gas-phase reaction FeBr2 → FeBr + Br by PBE0-D3(BJ) => Fe-L bond length in the reactant (L = leaving ligand, bound through Br) 2.271 Å, total Wiberg-Mayer bond order to the leaving ligand 0.67, relaxed force constant (1/compliance constant) of the scissile bond 207 N/m, total Bader charge of the departing ligand in the reactant complex -0.58 e, vertical electronic dissociation energy (unrelaxed fragments) 425 kJ/mol